* α-cristobalite SiO₂(101) slab bearing 4.9 single silanols (≡Si-OH) per square nanometer of surface, band of the Si-O stretch of OH bonded to Si (mixed with the bend of OH bonded to Si; motion of the slab's own bonds; the lower in wavenumber of 2 such; 3 modes per cell) at the reacting site before the step O-H* + Hf(MeCp)2Me(OMe) → O-Hf(MeCp)2Me* + MeOH, 1.6 nm² supercell: PBEsol (remark: not checked against measurements) surface-normal component of the infrared intensity per cell 280 km/mol
* β-Si₃N₄(0001) with NH₂ and NH coverages of 6.0 and 6.0 nm⁻², band of the Si-N stretch of NH2 bonded to Hf and Si (the lower in wavenumber of 2 such; one mode per cell) at the reacting site after the step N-H* + N-HfCl3* → (N)2HfCl2* + HCl (earlier: HfCl4 binds at N-H and loses Cl as HCl), 1.5 nm² supercell: rev-vdW-DF2 (remark: not checked against measurements; the product may have lower forms; less sure, as it couples to atoms that were held) surface-normal component of the infrared intensity per cell 5.7 km/mol
* Si(110) surface with all other sites capped by H, band of the rock of GeH2 bonded to Ge and Si (mixed with the rock of GeH3 bonded to Ge; one mode per cell) at the reacting site after the step Ge2H6(g) → Ge2H5* + H* (at two bonded surface atoms (bare Si and bare Si)), 1.3 nm² supercell: PBEsol (remark: not checked against measurements; the product may have lower forms; less sure, as it couples to atoms that were held) surface-normal component of the infrared intensity per cell 0.1 km/mol
* p(2×2)-O on Ru(0001) at a quarter monolayer in hcp hollows, band of the bend of CH bonded to two C and Ru (mixed with the C-C stretch of CH bonded to two C and Ru; the highest in wavenumber of 5 such; 3 modes per cell) at the reacting site after the step RuCp2 → C10H9Ru* + H* (RuCp2 dissociates at a C-H bond of a ring), 1.0 nm² supercell: r2SCAN+rVV10 (remark: not checked against measurements; the product may have lower forms) surface-normal component of the infrared intensity per cell 1.1 km/mol
* hydroxylated monoclinic HfO₂(-111) slab carrying 2.3 bridging and 2.3 terminal OH groups per square nanometer, band of the antisymmetric Si-Cl stretch of Cl bonded to Si (2 modes per cell) at the reacting site after the step O-H* + Si2Cl6 → O-Si(SiCl3)Cl2* + HCl (SiCl3 = trichlorosilyl), 1.3 nm² supercell: rev-vdW-DF2 (remark: not checked against measurements; the product may have lower forms) surface-normal component of the infrared intensity per cell 39 km/mol
* OH-terminated amorphous InGaZnO₄ (6.9 OH nm⁻²), band of the umbrella of CH3 bonded to Al (2 modes per cell) at the reacting site after the step O-H* + AlMe3 → O-AlMe2* + CH4, 1.2 nm² supercell: PBEsol (remark: not checked against measurements; one small patch, and a learned potential made the glass; the product may have lower forms) surface-normal component of the infrared intensity per cell 8.5 km/mol
* bare La₂O₃(0001) in its hexagonal phase, band of the antisymmetric La-O stretch of O bonded to three La and Si (2 modes per cell) at the reacting site after the step SiMe3(NMe2) → SiMe3* + NMe2*, 1.2 nm² supercell: PBEsol (remark: not checked against measurements; the product may have lower forms; less sure, as it couples to atoms that were held) surface-normal component of the infrared intensity per cell 0.6 km/mol
* bare (10-10) surface of GaN, band of the antisymmetric Ga-N stretch of N bonded to three Ga and Hf (mixed with the skeletal bend at Ga bonded to four N; the 3rd highest in wavenumber of 3 such; 3 modes per cell) at the reacting site after the step Hf(NMe2)4 → Hf(NMe2)3* + NMe2*, 1.0 nm² supercell: PBEsol (remark: not checked against measurements; the product may have lower forms; rough, from few k-points) infrared intensity per cell, sum of the two in-plane polarizations 780 km/mol